When one Mo atom on free-standing pristine monolayer 1H-WS2 is calculated with HSE06+rVV10 on r2SCAN+rVV10 geometries (remark: not checked against measurements; assumes that the spin changes freely), the activation energy for penetration of the sheet from the site where it lands is 2.86 eV. We ran r2SCAN+rVV10//rev-vdW-DF2 on Al(C$_2$H$_5$)F$_2$* → AlF$_2$* + C$_2$H$_5$* on the Al-terminated γ-TiAl (110) surface (remark: this method puts whole depositions too far uphill; the slab's lower magnetic state isn't used) and found that its reaction energy with each species adsorbed separately is 0.63 eV. When an additional hafnium atom in the amorphous TaN matrix (geometry-optimized from the largest cavities, site average) is calculated with DFT (r2SCAN) (remark: not checked against measurements; a learned potential made the glass), the heat of solution relative to bulk Hf is -0.84 eV. We ran PBEsol on r2SCAN geometries on Ge on Ru's site at the coherent twin boundary on (111) in Ru in Fm-3m (remark: not checked against measurements; the reference site may not be converged) and found that its segregation energy at the site closest to the fault plane (negative = bound) is 0.147 eV and its minimum segregation energy among sites near the fault, negative if attractive is -0.035 eV. We ran ωB97M-V//ωB97X-D3(BJ) on the gas-phase DEA reaction CH3CHFCH3 + e⁻ → CH3CFCH3 + H⁻ (parent molecule: 2-fluoropropane) (remark: not checked against measurements) and found that its 0 K thermochemical threshold energy is 3.36 eV. We ran HSE06 (partly with r2SCAN force constants) + T-matrix and Boltzmann transport on Fe on Ga's site in alpha-Ga2O3 in R-3c (neutral, 5 unpaired electrons, 1e20 defects/cm³, averaged over directions) (remark: the same calculation in r2SCAN missed its lab check; leaves out scattering by the defect's spin or reorientation) and found that its lattice thermal conductivity κ$_L$ at 200 K is 24.8 W/(m K), its lattice thermal conductivity κ$_L$ at 400 K is 10.5 W/(m K) and its lattice thermal conductivity κ$_L$ at 600 K is 6.87 W/(m K). We ran ωB97M-V//r2SCAN+rVV10 on the reaction Ru(tmm)(CO)3 → Ru(tmm)(CO)2* + CO (Ru(tmm)(CO)3 = tricarbonyl(trimethylenemethane)ruthenium) on amorphous Si3N4 with 4.3 NH2 and 4.3 NH per nm² (1.16 nm² cell) (remark: not checked against measurements; its edge-sharing tetrahedra may be unusually reactive; one patch of a glass that a learned potential made; the slab has a lower form) and found that its reaction energy before product desorption, relative to the separated reactants is -0.16 eV, its reaction energy between isolated reactants and isolated products is 0.06 eV and its ΔE$_{des}$ (gaseous product) is 0.22 eV. When an isolated pair of neutral Ca and Pt atoms (lowest electronic state found, relative to the separate atoms) is calculated with scalar-relativistic r2SCAN (remark: not checked against measurements; lacks spin-orbit coupling, which matters here), the E$_{int}$ at R = 1.6 Å is 4.379 eV, the E$_{int}$ at R = 1.8 Å is -1.384 eV and the E$_{int}$ at R = 2 Å is -3.578 eV. We ran PBE0-D3(BJ)/SMD//B3LYP-D4 with no outer waters on the aqueous conversion of [Cd(C2H3O2)(H2O)6]⁺ (pentagonal bipyramidal, singlet, ligand bound by 1 carboxyl O) to [Cd(C2H3O2)(H2O)4]⁺ (octahedral, singlet, ligand bound by 2 carboxyl O) (balanced by liquid water; ligand, in any protonation state: acetate) (remark: not checked against measurements) and found that its standard Gibbs energy change (ΔG°, 25 °C) is -20.7 kJ mol⁻¹. When the N$_{\mathrm{i}}$ defect in cubic W (tungsten) in Im-3m (NH$_3$/H$_2$ atmosphere at 1 bar per gas, in the absence of compound formation) is calculated with DFT (r2SCAN) (remark: this method missed its lab check on heats of solution), the log10 of the nitrogen solubility (atoms per host atom) at 100 °C is -27.6, the log10 of the nitrogen solubility (atoms per host atom) at 400 °C is -14.5 and the log10 of the nitrogen solubility (atoms per host atom) at 800 °C is -8.2. We ran HISS on O vacancy with 2 added H atoms near the amorphous HfO$_2$/amorphous InGa$_3$Zn$_2$O$_8$ interface (2.0 Å from interface 1 on the amorphous HfO$_2$ side) (remark: one site in one model; includes a wider rearrangement of the stack; a lower structure may be missing; not checked against measurements) and found that its passivation energy gain relative to 2 free H atoms (positive = bound), for charge +2 both with and without the added atoms is 3.92 eV. When gaseous SnH3F (name: fluorotrihydridotin) is calculated with binary-encounter-Bethe (BEB) theory on Hartree-Fock orbitals with an ωB97M-V threshold (remark: not checked against measurements), the total cross section for ionization by electron impact at 12 eV is 0.00923 Å², the total cross section for ionization by electron impact at 15 eV is 0.706 Å², the total cross section for ionization by electron impact at 20 eV is 2.02 Å², the total cross section for ionization by electron impact at 30 eV is 3.96 Å², the total cross section for ionization by electron impact at 50 eV is 5.40 Å² and the total cross section for ionization by electron impact at 70 eV is 5.69 Å². We ran ωB97M-V/C-PCM//B3LYP-D4 on the aqueous cleavage of the Si-O bond of Si(OH)3-OHf(OH)3 (a cluster model of a silicate of Hf) by F⁻ (3 further explicit waters, etchant at 1 mol/L, an alternative to the lowest path found, associative path) (remark: this method missed its lab check; the metal has fewer neighbors than in many solids, so may react far more easily than its film; the metal may hold too few waters; forms with a further bridge, which can be much lower, were left out) and found that its activation free energy at 25 °C (largest rise from the reactants or any earlier minimum) is 64.9 kJ mol⁻¹. We ran RPBE//rev-vdW-DF2 on the reaction Al(C2H5)(Cp)* → Al(C2H5)* + (Cp)* on Al/Ir-terminated IrAl(110) (remark: the barrier may be too low, as DFT didn't follow the whole path) and found that its intrinsic activation energy of the surface step, from the adsorbed reactant is 1.12 eV. We ran RPBE on rescaled rev-vdW-DF2 geometries on a layer of atomic N on the Al-terminated θ-CuAl2(001) surface (nitrogen coverage 5.5 nm⁻²) (remark: the same calculation in rev-vdW-DF2 missed its lab check on pure metals) and found that its mean adsorption energy per N atom (N taken from gaseous NH3 minus 3/2 H2, negative if exothermic) is -0.31 eV. We ran binary-encounter-Bethe (BEB) theory on Hartree-Fock orbitals with an ωB97M-V threshold on gaseous Te(SiMe3) (name: (trimethylsilyl)tellurium) (remark: not checked against measurements) and found that its ⟨σ$_{ion}$ v⟩ for Maxwellian electrons at kT_e = 2 eV is 9.3e-16 m³/s, its ⟨σ$_{ion}$ v⟩ for Maxwellian electrons at kT_e = 3 eV is 5.9e-15 m³/s, its ⟨σ$_{ion}$ v⟩ for Maxwellian electrons at kT_e = 5 eV is 3.1e-14 m³/s and its ⟨σ$_{ion}$ v⟩ for Maxwellian electrons at kT_e = 10 eV is 1.4e-13 m³/s. We ran HSE06 on r2SCAN geometries on a Zn atom (bonded to 4 O; 3.26 Å from the defect) at interstitial H (charge -1; as a hydroxyl; nearest metals Zn at 2.5 Å, Zn at 2.7 Å, Zn at 2.8 Å, Ga at 2.9 Å and Ga at 3.0 Å) in amorphous Ga-Zn-O with Ga:Zn = 1:2 (remark: such values missed their lab check; a learned potential made the glass; it may ionize in a larger cell; metals trap two of the electrons, and in HSE06 such forms are almost never as stable as charge +1) and found that its ⁶⁷Zn quadrupolar coupling constant C_Q is 23.8 MHz. We ran PBEsol on r2SCAN+rVV10 geometries on a substrate-free ZrO$_2$ film with a thickness of 6 cation layers, cut parallel to the (100) plane of the polar Pca21 crystal (c as the polar axis, uptake of 4 H$_2$O per surface in a 26 Å² cell) (remark: not checked against measurements; some molecules are loosely bound and turn easily; sensitive to the arrangement of H) and found that its unsigned vacuum potential jump ΔV$_{vac}$ between opposite faces is 1.60 eV. We ran optB88-vdW//rev-vdW-DF2 on CH$_3$NC* + O* → CH$_2$NC* + OH* on Mo(110) (remark: the same calculation in rev-vdW-DF2 missed its lab check) and found that its reaction barrier referenced to the separately adsorbed reactants is 1.77 eV. When the gas-phase reaction PdCp2 + H2O → PdCp(OH) + CpH is calculated with ωB97M(2)//PBE0-D3(BJ) (remark: not checked against measurements; the saddle lies below the separated products; a ground state's spin is unsure; the barrier from the reactants' complex may be much higher), the single-step enthalpy barrier at 298 K from separated reactants is 127.3 kJ mol⁻¹. We ran DFT (r2SCAN) on interstitial H in amorphous In-Ga oxide (In:Ga = 3:1) (charge -1, as a hydroxyl whose O is bonded to In at 2.15 Å, In at 2.19 Å, with the next O 2.53 Å from H) (remark: a learned potential made the glass; this method's wavenumbers just missed their lab check) and found that its ν_O-H (harmonic) is 3642 cm^-1, its O–H bond length is 0.972 Å and its Bader charge on H is 0.58 e. When the gas-phase ion-pair formation e⁻ + CH2OMe → CH3OCH⁺ + H⁻ + e⁻ (parent molecule: methoxymethyl radical) is calculated with PBE0-D3(BJ)//ωB97X-D3(BJ) (remark: not checked against measurements), the 0 K thermochemical threshold energy is 11.09 eV. We ran transition-state theory on rev-vdW-DF2//r2SCAN+rVV10 on the reaction H* + H* → H2(g) (recombinative desorption) at two neighbouring top atoms (Ga-H and Ga-H) on H/Al$_{0.25}$Ga$_{0.75}$N(0001) (3/4 ML H, 1.04 nm² supercell) (remark: r2SCAN+rVV10 missed its lab check on barriers; one random arrangement of the alloy) and found that its log10 of the rate constant in s⁻¹ at 700 °C is 2.2, its log10 of the rate constant in s⁻¹ at 900 °C is 4.4 and its log10 of the rate constant in s⁻¹ at 1100 °C is 5.9. We ran DD-PBE0 on HSE06 geometries on the Mo$_{\mathrm{Hf}}$ defect in m-hafnia (charge -1, spin 3/2, about C1 symmetry, nucleus: O with 2 Hf at 2.02 to 2.10 Å and 1 Mo at 2.11 Å, 2.11 Å from the atom with the most spin) and found that its ¹⁷O Fermi contact term is 2.23 MHz, its anisotropic ¹⁷O hyperfine coupling constant b (A∥ = a + 2b) is 1.32 MHz, its nuclear quadrupole coupling constant of ¹⁷O is -2.05 MHz and its local spin population from Voronoi analysis is 0.071 electrons.